Simulation summary

| formula | system | functional | remark | result |
|---|---|---|---|---|
| Ga vacancy near the Al2SiO5/GaN(0001) interface | d = 6.1 Å from interface 1 into GaN, (0001) Ga-face of GaN abutting Al2SiO5, NN: 4 N | r2SCAN meta-GGA | one site in one model; a broken-symmetry spin state; the same calculation in HSE06 missed its lab check | effective correlation energy U (charge 0) 0.80 eV |
| V_O near the orthorhombic HfO2(100)/amorphous SiO2 interface | 0.3 Å into orthorhombic HfO2 from interface 2, site bonded to 2 Hf + 1 Si | HISS | one site in one model; the same calculation in HSE06 missed its lab check | effective correlation energy U (charge -1) 0.42 eV |
| Ga vacancy near the HfO2/GaAs(110) interface | in GaAs, 7.1 Å off interface 2, lower face (110) of GaAs against HfO2, bonded to 4 As | r2SCAN meta-GGA | one site in one model; the same calculation in HSE06 missed its lab check | effective correlation energy U (charge -2) 0.34 eV |
| interstitial C near the a-Al2O3/a-InGaZn4O7 interface | 0.1 Å into the amorphous Al2O3 from interface 2, bonded to 2 O + 1 Zn at charge +3, bonded to 1 Ga + 1 O + 1 Zn at charge 0 | TASK | one site in one model; includes a wider rearrangement of the stack; the defect moves or rebonds away from this site; the same calculation in HSE06 missed its lab check | effective correlation energy U (charge +2) 3.79 eV; effective correlation energy U (charge +1) -1.53 eV |
| interstitial N near the interface of SiO2 on Si3N4 | 1.7 Å into the amorphous SiO2 from interface 1, bonded to 3 Si at charge +1, bonded to 2 Si at charge -3 | r2SCAN meta-GGA | one site in one model; includes a wider rearrangement of the stack; the defect moves or rebonds away from this site; not converged with the cell's size; its depth differs with its charge; the same calculation in HSE06 missed its lab check | effective correlation energy U (charge -1) 1.39 eV; effective correlation energy U (charge -2) -1.21 eV |
| C interstitial (C_i) near the interface, nitrided SiO2 on 4H-SiC polar faces | 0.6 Å into the amorphous SiO2 from interface 2, the C face, (000-1), of 4H-SiC against nitrided SiO2, bonded to 1 C + 3 Si at charge +2, bonded to 1 C + 2 Si at charge -4 | HISS | one site in one model; includes a wider rearrangement of the stack; its depth differs with its charge; the same calculation in HSE06 missed its lab check | effective correlation energy U (charge +1) -0.09 eV |
| N vacancy close to the Si3N4/Al0.25Ga0.75N interface for the two polar orientations of Al0.25Ga0.75N | 5.9 Å into Al0.25Ga0.75N from interface 2, N-face Al0.25Ga0.75N (000-1) / Si3N4, mixed 2 Al, 2 Ga coordination | r2SCAN meta-GGA | one site in one model; the same calculation in HSE06 missed its lab check | effective correlation energy U (charge 0) 0.33 eV |
| O vacancy near the interface in Al2O3/SiO2/Si(001) | interface no. 4, lower (001) face of Si/amorphous SiO2, 0.9 Å from the interface into the SiO2, site coordinated by 2 Si | HISS | one site in one model; includes a wider rearrangement of the stack; not converged with the cell's size; the same calculation in HSE06 missed its lab check | effective correlation energy U (charge +1) -1.95 eV |
| interstitial O near the a-HfO2/a-InGaZn4O7 interface | z = 2.4 Å into a-HfO2 (z = 0 at interface 1), bonding neighbors: q = +2, 3 Hf + 1 O, and q = -2, 4 Hf | HSE06 hybrid DFT | one site in one model; includes a wider rearrangement of the stack; the defect moves or rebonds away from this site; not converged with the cell's size; its depth differs with its charge; this method missed its lab check | effective correlation energy U (charge 0) 2.47 eV |
| Si-on-Hf substitution near the interface between an orthorhombic Hf0.5Zr0.5O2(100) overlayer and amorphous SiO2 | at a depth of 0.1 Å in amorphous SiO2 from interface 1, 6-fold coordinated by O | r2SCAN meta-GGA | one site in one model; includes a wider rearrangement of the stack; not converged with the cell's size; the same calculation in HSE06 missed its lab check | effective correlation energy U (charge -1) -0.97 eV |
| interstitial H near the Si3N4/GaN(1-100) interface | distance 2.2 Å into GaN from interface 2, bonding: 1 N at q = +1, 3 Ga at q = -1 | TASK | one site in one model; its rebonding leaves an atom further out short of a bond; the defect moves or rebonds away from this site; the H stays a proton, with its electrons on the stack's own atoms; the same calculation in HSE06 missed its lab check | effective correlation energy U (charge 0) -0.75 eV |
| an Al vacancy near the interface of pseudomorphic Al0.5Ga0.5N on GaN(0001) | 4.1 Å into the Al0.5Ga0.5N from interface 1, the Ga face, (0001), of GaN against Al0.5Ga0.5N, at a site bonded to 4 N | r2SCAN meta-GGA | one site in one model; the defect moves or rebonds away from this site; not converged with the cell's size; a broken-symmetry spin state; the same calculation in HSE06 missed its lab check | effective correlation energy U (charge +2) -0.68 eV |